Computed values

crystal	symmetry	system	theory	remark	result
tetragonal Zr5TaAu2	P-4m2	-	HSE06 hybrid DFT	without LO-TO splitting	top optical phonon 265 cm⁻¹
trigonal Nb2TeSe3	P3m1	-	r2SCAN+D3(BJ)	-	density 6.609 g/cm³; mean distance to the nearest neighbour 2.630 Å; lattice constant a 3.515 Å; lattice constant c 12.92 Å; mean distance from the Te site to its 3 nearest neighbours 2.795 Å
monoclinic Ag2SiS3	Cc	-	HSE06 hybrid DFT	-	mean electron mass 0.23 electron masses
cubic RuPtGaGe	F-43m	-	MS2	-	volume 14.2 Å³ per atom
rhombohedral LiIrBi2O6	R3	-2.4% (11-20) biaxial strain	optB86b-vdW	-	density of states within about 0.2 eV of the Fermi level 0.474 states/eV per atom
Ti3RePd2	P4/mmm	-	PET-OMat-S (machine-learned potential)	-	energy of formation -0.53 eV per atom
orthorhombic SiCl3Br	Pmn21	-	HSE06+D3(BJ)	without LO-TO splitting	top optical phonon 609 cm⁻¹
cubic LiNbRhIn	F-43m	-	PET-OMat-S (machine-learned potential)	-	longitudinal speed of sound in a polycrystal 5.128 km/s; transverse speed of sound in a polycrystal 2.755 km/s; elastic Debye temperature 363.1 K
monoclinic Sc3HF2Br3I3	Cm	-	HSE06+D3(BJ)	doubtful	hole mass (harmonic mean over directions) 0.584 m_e
W2GeP	Cmm2	-	PET-OMAD-S (machine-learned potential)	-	volume 14.4 Å³ per atom
orthorhombic SiGe	Fmmm	-0.5% (001) biaxial strain	r2SCAN meta-GGA	-	longest distance from Si to its first shell of neighbours 2.423 Å; strain normal to the (001) plane 0.347 %
CsKCdO2	C2/m	-	DFT (PBEsol)	doubtful	static permittivity 9.8